CGe3PbSi2Sn (Pmm2, orthorhombic), 1/1 superlattice
functional: r²SCAN
average distance from Pb to its 2 nearest neighbors: 2.440 Å